Calculated properties

Q: What does PET-OMat-S (machine-learned potential) give for the (010) surface plane of In3GaP3Sb (space group Amm2, #38) (slab thickness = 12.5 Å)?
A: The E_surf is 0.6 J/m^2.

Task: estimate the SevenNet-l3i5+D3(BJ) (machine-learned potential) result for the (100) surface plane of Ba2HgAsBi (space group Cmc2_1, #36) (slab thickness = 9.6 Å).
Answer: E_surf 0.6 J/m^2